First-principles data

Q: What does r2SCANh give for LiCaSb [Pnma, orthorhombic]?
A: The theoretical E_gap is 1.42 eV.

Q: What does r2SCAN give for KNa2Bi [Fm-3m]?
A: The total magnetic moment per atom is 0.00 μB per atom.

Q: What does r2SCAN+rVV10 give for Be3O2F2 [Pmc21, orthorhombic]?
A: The formation enthalpy is -3.21 eV atom⁻¹.

Task: estimate the optB86b-vdW result for KSrSb [P4/nmm, tetragonal].
Answer: volume per atom 42.6 A^3/atom